reaction Al(C2H5)2* + ScI3* → Al(C2H5)2I* + ScI2* on the Al/Sc-terminated Al3Sc(111) surface; rev-vdW-DF2 (remark: a lower path, on which other bonds change too, may exist); length of the breaking Sc-I bond in the transition state: 4.79 angstrom; Al–I distance in the transition state, forming bond: 2.89 angstrom; TS imaginary mode frequency with a frozen slab (absolute value): 30 cm-1; Q_ads^TS (Bader, net): -0.55 e; ZPE(TS) − ZPE(reactant state): -0.02 eV
ScI3* → ScI2* + I* on the Sc/Si-terminated ScSi(010) surface (lattice constants c < a < b); rev-vdW-DF2; length of the breaking Sc-I bond in the transition state: 5.83 angstrom; TS imaginary mode frequency with a frozen slab (absolute value): 11 cm-1; Q_ads^TS (Bader, net): -0.95 e; ZPE(TS) − ZPE(reactant state): -0.01 eV